CrB-type YGe: calculated and measured properties

Band gap. Calculations give 0.00 eV with rev-vdW-DF2, 0.00 eV with LDA, 0.00 eV with PBE, 0.00 eV with HSE06, 0.00 eV with PBEsol, 0.00 eV with WC, 0.00 eV with BEEF-vdW, 0.00 eV with PBE+SOC, 0.00 eV with r²SCAN+D3(BJ), 0.00 eV with SG4, 0.00 eV with HSE12s+SOC, 0.00 eV with mBEEF, 0.00 eV with optPBE-vdW and 0.00 eV with r2SCAN. Experiment gives 0 eV (metallic, no gap).

Resistivity at 300 K. Calculations give 28.23 μΩ cm with r2SCAN and 25.18 μΩ cm with PBEsol. In the lab it is 79 μΩ cm (298 K).